Simulation summary

- HfZr2Co3Zn3In3 [Imm2, no. 44]: DFT (r2SCAN) formation energy from the elements -0.2 eV/atom
- ScNi2P2 [I4/mmm, no. 139]: SCAN (remark: doubtful: it includes the strain energy of another functional's geometry) formation energy from the elements -1.0 eV/atom